Calculated properties

* rhombohedral Al₃CoNi₂Ru₂ in R3m: HSE (remark: doubtful: it includes the strain energy of another functional's geometry) formation energy per atom -0.63 eV/atom
* orthorhombic CsGaSe₂ in Immm, at 8 GPa: r²SCAN cell volume per atom 26.4 Å3/atom
* tetragonal Nb₃Si₂ in P4/mbm, +0.8% biaxial strain in the (100) plane: MS1 density of states within about 0.2 eV of the Fermi energy 0.635 states/eV per atom
* hexagonal KScTe₂ in P6₃/mmc: mTASK directionally averaged hole effective mass (harmonic mean) 0.384 m₀
* trigonal F₆H₈N₂Ti in P3̄m1, at 2 GPa: DD-r²SCANH strong-absorption onset (α = 10 μm⁻¹) 10.29 eV, R(589 nm) 3.436 %, real part of the complex refractive index at 589 nm 1.455, extinction coefficient κ (λ = 589 nm) 0.000, real part of the complex refractive index at 193 nm 1.525, extinction coefficient κ (λ = 193 nm) 0.000
* tetragonal GeInZr₂ in P4/mmm: PET-OMat-S (machine-learned potential) elastic modulus C11 163.9 GPa, elastic modulus C12 63.18 GPa, elastic modulus C13 75.94 GPa, elastic modulus C33 151.6 GPa, elastic modulus C44 49.06 GPa
* orthorhombic Co₄Ni₂TaTi in Pmm2: EAM (force field) lowest Γ-point phonon frequency excluding acoustic modes (imaginary reported as negative) 121.0 cm⁻¹
* CsNa2P in Fm-3m: GGA-PBEsol calculated VBM–CBM gap 0.92 eV
* tetragonal In₂O₆Sr₃ in I4/mmm, -0.75% biaxial strain in the (001) plane: GGA-PBEsol cell volume per atom 15.5 Å3/atom
* orthorhombic Ag₂GeSiTe₄ in Ama2: r²SCAN configurational energy (Fmm2 ordering taken as zero) 35.53 meV atom⁻¹
* MgAl2Nb6C3 in Cm, Cm order with 67% unlike pairs: PET-MAD-S 1.6 (machine-learned potential) cell volume per atom 14.9 Å3/atom
* rhombohedral Ir₃Se₄ in R3̄m: vdW-DF-cx density of states within about 0.2 eV of the Fermi energy 0.773 states/eV per atom
* trigonal Al₃Ga₃N₄P₂ in P3m1, -4.5% uniaxial strain along [11-20]: LDA density of states within about 0.4 eV of the Fermi energy 0.096 states/eV per atom
* cubic CeCs₂I₆ in Fm3̄m: PBEsol+SOC directionally averaged hole effective mass (harmonic mean) 0.846 m₀
* orthorhombic S₈SnVW₂ in Imm2, -1.5% biaxial strain in the (010) plane: HSE06+D3(BJ) (remark: doubtful: the cells may be in different spin or electronic states, so their differences needn't come from the stated change) magnetic moment 0.10 μB per atom
* monoclinic Co₃CuNi₄ in Cm, -3% biaxial strain in the (001) plane: HSE density of states within about 0.2 eV of the Fermi energy 0.222 states/eV per atom, electron spin polarization in an energy window around E_F -10.58 %, maximum atom-resolved spin moment 2.174 μ_B
* AuInSe2 in R-3m: PET-OMAD-S (machine-learned potential) lowest Γ-point phonon frequency excluding acoustic modes (imaginary reported as negative) 49.77 cm⁻¹
* Kr in Fm-3m, at 6 GPa: BEEF-vdW calculated minimum direct band gap 8.008 eV [measured: Kr (solid, Fm-3m) at ambient pressure: band gap 11.6 eV (single crystal)]
* cubic PdRhV₆ in Pm3̄: GGA-PBEsol bulk modulus B_0 226 GPa
* trigonal Al₂C₂Cr₃Mo in P3m1, +1% biaxial strain in the (10-10) plane: r²SCAN+SOC density of states within about 0.2 eV of the Fermi energy 0.704 states/eV per atom
* VPdAu in Pmmm, +1% uniaxial strain along [001]: r²SCAN a-axis lattice constant 2.811 Å, b lattice parameter 3.805 Å, lattice parameter c 8.429 Å, calculated density 13.05 g/cc, mean distance to the closest neighbouring atom 2.721 Å, minimum first-shell distance around Pd 2.683 Å
* orthorhombic AuSi₂Sr in Cmcm: LDA density of states within about 0.2 eV of the Fermi energy 0.374 states/eV per atom
* Pb3BiO6 in R-3: SevenNet-l3i5 (machine-learned potential) bulk modulus B_0 80 GPa
* tetragonal CdO₂S₁₂Si₄Sr₄Zn in P4̄, +3% uniaxial strain along [100]: HSE cell volume per atom 23.4 Å3/atom
* CTe2 in P42/mnm: HSE06+D3 calculated VBM–CBM gap 1.66 eV
* hexagonal BCo₆Ge₂ in P6̄2m: BLYP calculated VBM–CBM gap 0.00 eV
* rhombohedral AuCuSn₆ in R3̄: r²SCAN density of states within about 0.2 eV of the Fermi energy 0.434 states/eV per atom
* FeC4O4 in Ibam, -2% uniaxial strain along [100]: r²SCAN+rVV10 a-axis lattice constant 6.482 Å, b lattice parameter 13.68 Å, lattice parameter c 5.431 Å, calculated density 2.316 g/cc, mean distance to the closest neighbouring atom 1.222 Å, minimum first-shell distance around O 1.151 Å
* tetragonal FeMn₃Ti₄ in I4/mmm, +1.6% uniaxial strain along [001]: GGA-PBEsol density of states within about 0.4 eV of the Fermi energy 1.071 states/eV per atom, total energy per atom referenced to zero strain 3.212 meV atom⁻¹, uniaxial stress σ (positive in tension) 4.883 GPa
* cubic palladium monotelluride (PdTe) in Fm3̄m: HSE density of states within about 0.2 eV of the Fermi energy 0.486 states/eV per atom, Fermi-surface average of v_F 11.91 10⁵ m/s, E − E(P63/mmc) 84.16 meV atom⁻¹
* AlGaP2Te4Se4 in P1, +1% uniaxial strain along [100], other dimensions held: HSE mean distance to the closest neighbouring atom 2.338 Å, minimum first-shell distance around Se 2.216 Å, longest Se bond length in the first coordination shell 2.445 Å
* tetragonal silver(II) sulphate (AgSO₄) in I4̄: PBEsol+D3 (remark: doubtful: a missing or small moment may come from starting with too little spin, or none) density of states within about 0.2 eV of the Fermi energy 0.611 states/eV per atom